When N at the C position (next to 6 V) in TaVCSi (P-3m1, trigonal) (1 in 8) is calculated with rMS-RPBEl, the substitution energy is -0.5 eV.

When Ga at the Pt position (site 3 of 4) in Pd3Pt4TiSi8 (Pm, monoclinic) (1 in 8) is calculated with r2SCAN, the substitution energy is 2.3 eV.

We ran r2SCAN+SOC on Sb at the Nb position (site 3 of 3) in Nb3HfCN2 (C2, monoclinic) (1 in 15) (remark: doubtful: it includes the strain energy of another functional's geometry) and found that its substitution energy is 4.8 eV.

We ran optB88-vdW on Mg at the In position in InPd2Sb (P-6m2, hexagonal) (1 in 8) (remark: doubtful: it includes the strain energy of another functional's geometry) and found that its substitution energy is -0.2 eV.

We ran PBEsol on Mn substituting for Ni in Zr4NiGa (I422) (1 in 4) and found that its substitution energy is 1.0 eV.

We ran PBEsol on As at the P position (site 1 of 3) in Ga2In3P5 (C2, monoclinic) (1 in 15) and found that its substitution energy is 0.1 eV.

We ran r2SCAN on Pd at the Cu position in Zn5CuNi2 (I4/mmm, tetragonal) (1 in 4) and found that its substitution energy is -0.7 eV.

We ran SevenNet-l3i5+D3(BJ) (machine-learned potential) on Ru substituting for Hg in stannite Cu2HgSiTe4 (I-42m) (1 in 4) and found that its substitution energy is 1.1 eV.